Calculated properties

| crystal | symmetry | case | expt. | functional | remark | computed E_gap [eV] |
|---|---|---|---|---|---|---|
| Ru2PtCuAl2 | No. 115 | - | - | PBEsol | - | 0.00 |
| GeSSe | - | 2D sheet, +1% in-plane biaxial strain | - | PBE+D3(BJ)-ATM+SOC | doubtful: the gap is so narrow that the bands may be crossed or inverted | 0.06 |
| sodium hexafluoroindate (Na3InF6) | No. 225 | - | - | HSE06@PBE | - | 6.94 |
| copper(I) oxide (Cu2O) | No. 166 | [1-100] axis strained uniaxially by +2.4% | unstrained Cu2O (Pn-3m): band gap 2.0 eV (0 K) | PBE+D3(BJ) | - | 1.17 |
| AsGa2BN4 | No. 6 | - | - | HSE06@PBE | - | 1.25 |
| GeBiSbTe4 | R3m | - | GeBiSbTe4 (trigonal, R-3m): band gap 0.2 eV | optB88-vdW | doubtful: the gap is so narrow that the bands may be crossed or inverted | 0.05 |
| CdGeNAs | No. 156 | - | - | LDA | - | 0.00 |
| Co5Pd | P-3m1 | - | - | PBEsol | - | 0.00 |
| SbGaN2 | P3m1 | - | - | LDA | - | 0.20 |
| Zn6S5Se | P-4m2 | +1.5% uniaxial strain along [110] | - | r2SCAN | - | 2.50 |
| Zr3SiO8 | Pmm2 | on the lattice of Zr3TiO8 | - | PBEsol | - | 2.29 |
| BaSrSb4O12 | P2/m | +2.25% uniaxial strain along [100] | - | HSE06@PBE | - | 4.51 |
| Zr2TiC3 | No. 71 | cell parameters taken from Nb2TiC3 | - | PBEsol | - | 0.00 |
| Si3Ge3N8 | No. 6 | ε_biax = -2.25% in the (001) plane, all other strains zero | - | PBE | - | 3.95 |
| copper indium oxide (CuInO2) | No. 194 | - | - | LDA | - | 0.56 |
| SnSi3O8 | No. 71 | - | - | HSE06 | - | 5.67 |